DFT results

| formula | space group | case | functional | density of states within about 0.2 eV of the Fermi level [states/eV per atom] |
|---|---|---|---|---|
| Ca$_2$GaAl$_2$ | C2/m | (010) surface plane, 6.7 Å slab | GGA-PBEsol | 0.480 |
| RhAuIn$_4$ | P4/mmm | - | GGA-PBEsol | 0.448 |